{"formula": "diamond-structure Ge asymmetric tilt GB (Σ = 3, GB planes (22-1) and (001), tilt axis [1-10])", "xc": "HSE06", "remark": "not checked against measurements; may not be converged", "W_sep [J m⁻²]": 1.76}
{"formula": "gaseous tris(acetylacetonato)rhodium (Rh(acac)3)", "case": "Rh atom (bonded to 6 O), molecule in vacuo", "xc": "RPBE ΔSCF on r²SCAN+rVV10 geometries", "remark": "its lab check passed, but lacked some of these elements; its calibration, in a metal, may not carry over; less sure for a transition metal in a compound", "Rh 3d5/2 binding energy (referenced to the vacuum level, calibrated to one measured line) [eV]": 314.63}